* Y₂CoGe₄ (Amm2, #38), (015) surface plane, NSP calculation: DFT-r2SCAN specific surface energy 1.17 J/m²
* scheelite-type strontium molybdate (I4₁/a, #88): vdW-DF-cx ΔHf -2.66 eV per atom [experiment: formation enthalpy = -1561.1 kJ/mol (298 K)]
* Ag8Hg8CoSb7Se16 (P1): r²SCAN+rVV10 ΔHf -0.14 eV per atom
* Ru₄Ir₃ (P6₃/m, #176): DFT-r2SCAN shear modulus G 183 GPa, E 469 GPa
* Cu₁₆MnMo₇O₃₂ (P1, #1): DFT-r2SCAN highest magnetic moment on any atom 1.57 Bohr magnetons, Js 0.02 T, energy of the lowest non-ferromagnetic order relative to the ferromagnetic state 6 meV per magnetic atom
* two-layer pseudowollastonite (CaSiO3) (C2/c): DFT-HSE06 computed Eg (direct) 6.59 eV
* Sr₄Bi₂O (I4/mmm, #139): r²SCAN+rVV10 elongation of the equilibrium crystal shape 1, ECS flatness 1.41, relative area of the most exposed facet family in the Wulff construction 37 %, weighted surface energy γ̄ (Wulff shape) 0.669 J/m², nanoparticle formation energy (size 5 nm) -1.565 eV per atom, equilibrium crystal shape (ECS) sphericity Ψ 0.90
* BeTe (F-43m): a search for surface states (r²SCAN+rVV10) computed extent of unoccupied surface states into the band gap 0.35 eV, computed band gap narrowing due to occupied surface states 0.00 eV, computed energy range of the band gap covered by surface states 0.35 eV
* NiCd4In7Sn4As16 (I-4): r²SCAN+rVV10 computed bandgap energy 0.00 eV
* orthorhombic CaNbO₃, (001) surface plane: DFT-r2SCAN specific surface energy 1.38 J/m²
* LuRhGe (Pnma): DFT-r2SCAN shear modulus G 65 GPa, E 169 GPa
* Ta₅Ga₃ (I4/mcm, #140): DFT-r2SCAN shear modulus G 95 GPa, E 244 GPa
* copper(I) tetracyanoborate (P4̄3m, #215), Hᵢ: the study of a defect (r²SCAN, against HSE06's band edges) defect formation energy at mid-gap under the most favorable growth conditions 1.61 eV
* Dy₂O₂(CN₂) (P3̄m1, #164): DD-r²SCANH (remark: 4f levels left out) DD-r2SCANH minimum direct gap minus fundamental gap 0.00 eV
* Cu7PtP8N16 (I-4): B3LYP computed bandgap energy 2.32 eV
* NbW (Cmmm, #65), (113) surface plane: DFT-r2SCAN specific surface energy 3.19 J/m²
* ordered CdTe₀.₇₅S₀.₂₅ (Pmm2, #25): NEVPT2 Co²⁺ ⁴T_1(F) absorption band energy 0.61 eV, d–d excitation energy to the ⁴T_1(P) state of Co(II) 2.21 eV
* RaAg₂BiSb (P4/nmm, #129): r²SCAN+rVV10 ΔHf -0.51 eV per atom
* Nd₆₃W (Fm3̄m, #225): DFT-r2SCAN volume 34.9 Å³ per atom
* dibarium silicide (Pnma, #62), (001) surface plane: DFT-r2SCAN r2SCAN molecular adsorption energy of NH₃ -0.55 eV
* CuCrTeO₆ (P312, #149): r²SCAN+U computed bandgap energy 0.00 eV
* Mg₂CdZnS₄ (Pmn2₁, #31): DD-RSH-CAM with spin-orbit coupling computed bandgap energy 4.38 eV
* Ca₁₅Cu₁₆MgO₃₂ (I4/mmm, #139): r²SCAN+U highest magnetic moment on any atom 0.55 Bohr magnetons, Js 0.00 T
* Ni8Rh15VO32 (Cm): r²SCAN+U shear modulus G 44 GPa, E 122 GPa
* CaCu2In (Pmma): DFT-r2SCAN mass per unit volume 6.12 g/cc, E_hull (compound itself excluded from the hull) 28 meV atom⁻¹, cohesive energy per atom 3.35 eV per atom, N(EF) 0.39 per eV per atom
* Ca₂₃MgHf₄O₃₂ (Cmmm, #65): r²SCAN0 mass per unit volume 4.25 g/cc, E_hull (compound itself excluded from the hull) 29 meV atom⁻¹
* ScZr2Co (Pnma), (301) surface, no spin: DFT-r2SCAN WF 3.51 eV
* Cs₈Cd₇In₈RuF₄₈ (Cm, #8): PBE0 volume 18.6 Å³ per atom
* Fe₃Pb₂ (R3̄m, #166): DFT-r2SCAN ΔHf 0.29 eV per atom
* SrCu₂GeS₄ (I4̄2m, #121): r²SCAN+rVV10 shear modulus G 22 GPa, E 59 GPa
* C40 niobium disilicide (P6₂22, #180): DFT-r2SCAN ω_max(Γ) without LO-TO splitting 396 1/cm
* SrGaGeH (P3m1, #156): DFT-HSE06 computed Eg (direct) 1.31 eV, computed SOC-corrected band gap 0.97 eV